Task: estimate the DD-RSH-CAM result for Si on As's site in As2Se3 (C2/m) (on the 4i site with 6 Se neighbours at a mean 2.68 Å).
Answer: distance from the Si atom to its nearest neighbour, Se (charge +1) 2.40 Å, displacement of the Si atom from the lattice site (charge +1) 0.08 Å, distance from the Si atom to its nearest neighbour, Se (charge 0) 2.44 Å and displacement of the Si atom from the lattice site (charge 0) 0.08 Å